Computed values

## α-cristobalite SiO2(101) surface with 4.9 single silanols/nm², etch step (*O)3SiH + HCl(g) → (*O)2SiHCl + *OH (HCl breaking the Si-O back bond), 1.63 nm² surface cell
HSE06-D3(BJ)//r2SCAN+rVV10 with a CCSD(T) cluster correction results
remark: r2SCAN+rVV10 missed its lab check on barriers
barrier height ΔE‡ above the adsorbed pre-reaction complex: 1.67 eV
barrier height relative to the separated reactants: 1.19 eV
reverse activation energy: 0.46 eV

## clean silicon (001) 2×1 surface with SB steps of the rebonded type, reaction SnH4(g) → SnH3* + H* (dissociative adsorption) at two neighbouring rebonded atoms at a step's foot (bare Si and bare Si), 4.73 nm² surface cell
r2SCAN+rVV10 results
remark: this method missed its lab check on barriers; no saddle was found; the steps were kept buckled, though a level form with spins is lower in some methods
Ea (relative to the path's starting point): 0.00 eV